PBEsol run on Cd4Ti8N7 (P-3m1) finished: net magnetization = 0.00 μB per atom
r2SCAN+rVV10 run on WMg2Pb2Ca2TeO12 (P1) finished: net magnetization = 0.00 μB per atom
r2SCAN run on OsLiO4 (Cmmm) finished: net magnetization = 0.00 μB per atom
r2SCAN run on Sn3GaPd2 (I-42d) finished: net magnetization = 0.00 μB per atom
r2SCAN run on Ga9Ge2SiBiAs5 (P3m1) finished: net magnetization = 0.00 μB per atom
HSEsol run on BeLa2GeO6 (Fm-3m) finished: net magnetization = 0.00 μB per atom
HSE06 run on TeO3 (Fd-3m) finished: net magnetization = 0.00 μB per atom
r2SCAN run on FeCa3LiO6 (R-3c) finished: net magnetization = 0.00 μB per atom
r2SCAN run on Cu2PbO2 (C2/c) finished: net magnetization = 0.00 μB per atom
r2SCAN+U run on alpha-copper dinitrate finished: net magnetization = 0.00 μB per atom
r2SCAN run on Ti4InN5 (R-3m) finished: net magnetization = 0.00 μB per atom
r2SCAN+rVV10 run on RbCuO4H4 (C2/m) finished: net magnetization = 0.00 μB per atom